PBEsol gives hexagonal LuFe6Ge3Si3 in P-6m2 (+2.4% axial strain in the [0001] direction) an average lateral strain of -0.455 %. PET-OMat-S (machine-learned potential) predicts that tetragonal ordered Ga0.75Al0.25As in P-4m2 (+2% (001) biaxial strain) has a ΔE vs. the undeformed cell of 5.877 meV/atom and a mean in-plane stress (negative in compression) of 1.932 GPa. HSE06@PBE predicts that Y2In3BN6 in Cm has a calculated energy gap of 1.18 eV. LDA gives monoclinic ordered Si0.5Ge2.5N4 in Pm (+1.2% (001) biaxial strain) an electron effective mass m* of 0.29 m_0. LDA predicts that rhombohedral Sc2InAlO6 in R3 (remark: doubtful) has a harmonic mean of the directional hole effective masses of 1.727 m_0. GFN1-xTB (tight binding) gives monoclinic InGa2N3 in Cm (Cm-type order, 44% pairs of dissimilar atoms) a total energy with respect to the Cm configuration with 50% unlike-atom pairs of 17.10 meV/atom. PBE predicts that orthorhombic Tb2Fe2Zn3Sb in Cmcm has a V/N of 19.1 A^3/atom. PW91 gives tetragonal Ga2AlP3 in I-4m2 (remark: doubtful: it includes the strain energy of another functional's geometry) a formation enthalpy of -0.49 eV per atom. PBE+D3(BJ) gives orthorhombic AgAlOSe in Pmm2 (at 1.5 GPa) an a-axis lattice constant of 2.902 angstrom, a b lattice parameter of 4.754 angstrom, a cell parameter along the c axis of 6.120 angstrom, a density ρ of 4.520 g cm⁻³, an average nearest-neighbor distance of 2.175 angstrom and a shortest Ag–neighbor distance in the first coordination shell of 2.623 angstrom. PBEsol predicts that tetragonal Sr2RuTaO6 in P4/mmm has a N(E) within ~0.2 eV of EF of 0.269 states/eV per atom, a spin polarization near the Fermi level of -33.53 % and a highest spin moment of any atom of 0.587 Bohr magnetons. MACE-MPA-0 (machine-learned potential) predicts that Na4Au3 in Cmmm has a formation enthalpy of -0.26 eV per atom. rigid-ion Morse (force field) gives cubic perovskite barium zirconate (+1.6% [111] uniaxial strain, lateral dimensions fixed) a ΔE vs. the undeformed cell of 3.346 meV/atom and a uniaxial stress σ (positive in tension) of 4.478 GPa. PBEsol predicts that orthorhombic PtNi2Al3 in Fmm2 (-2.4% axial strain in the [100] direction) has a V/N of 13.2 A^3/atom. r2SCAN gives β-cobalt a net spin moment of 1.85 μB per atom. In experiments on it, the saturation moment per atom is 1.75 μB (fcc, 0 K). PBEsol gives tetragonal ordered Sn0.5Ge0.5Te in P4/mmm (ε_biax = +2% in the (100) plane, all other strains zero) an average nearest-neighbor distance of 3.084 angstrom, a shortest Sn–neighbor distance in the first coordination shell of 3.084 angstrom and a longest Sn–neighbour distance in the first coordination sphere of 3.122 angstrom. PBEsol gives LiNbO3-type InFeO3 in R3c (ε_biax = +2% in the (11-20) plane, all other strains zero) (remark: not the ground state) a N(E) within ~0.2 eV of EF of 0.805 states/eV per atom, a spin polarization near the Fermi level of -55.64 % and a highest spin moment of any atom of 3.126 Bohr magnetons.